First-principles data

Q: What does PW91 give for L12-ordered Pd3Co (same cell size and shape as Pd3Ir) (remark: doubtful)?
A: The DOS within ~0.2 eV of EF is 1.651 states/eV per atom and the average Fermi velocity is 2.148 10⁵ m/s.

Q: What does DFT-LDA give for HfZrNbN3 (I4mm) (+2% biaxial strain in the (110) plane, other dimensions held) (remark: doubtful: the average over energy may be far from the value at the Fermi level itself, and can even change the other way)?
A: The DOS within ~0.2 eV of EF is 0.332 states/eV per atom.

Task: estimate the DFT (PBE) result for LiNbF3 (P63/mmc).
Answer: DOS within ~0.2 eV of EF 1.539 states/eV per atom, G_VRH 5.85 GPa, Young's modulus E in the Hill approximation 16.82 GPa, elastic stiffness coefficient c11 51.74 GPa, elastic stiffness coefficient c12 36.57 GPa and elastic stiffness coefficient c13 34.71 GPa

Task: estimate the DFT-LDA result for HfZrN2 (P4/mmm) (same cell size and shape as ZrTiN2).
Answer: DOS within ~0.2 eV of EF 0.273 states/eV per atom and average Fermi velocity 11.18 10⁵ m/s

Q: What does DFT (PBEsol) give for RuZrSr2O6 (I4/m)?
A: The DOS within ~0.2 eV of EF is 0.261 states/eV per atom, the spin polarization around the Fermi energy is -91.72 % and the largest single-site spin moment (m_max) is 1.387 μ_B.

Task: estimate the DFT-LDA result for hcp Ag (P6_3/mmc) (+0.75% isotropic strain within the (11-20) plane).
Answer: DOS within ~0.2 eV of EF 0.294 states/eV per atom and average Fermi velocity 13.01 10⁵ m/s

Task: estimate the DFT (PBEsol) result for Co2Gd (F-43m).
Answer: DOS within ~0.2 eV of EF 1.365 states/eV per atom and largest single-site spin moment (m_max) 6.776 μ_B

Q: What does revTPSS give for Bi2AlFeO6 (Cm) (on the lattice of Bi2RuFeO6) (remark: doubtful)?
A: The DOS within ~0.2 eV of EF is 0.079 states/eV per atom and the spin polarization around the Fermi energy is -40.09 %.